Within B3LYP-D4/C-PCM with no outer waters, aqueous-phase [Au(CH3N5)(OH)(H2O)2]2+ (square planar, singlet, ligand bound by 1 ring N, protonated at ring N; ligand, in any protonation state: 5-aminotetrazolate) is found to have a highest harmonic wavenumber of 3713 cm-1.
Within B3LYP-D4/C-PCM with no outer waters, aqueous [Ge(OH)5]⁻ (trigonal bipyramidal, singlet) is found to have a highest harmonic wavenumber of 3813 cm-1.